First-principles data

Calculations on GaAl3Ag4S8 (space group C2, #5) with rMS-RPBEl yield a computed band gap of 2.1 eV.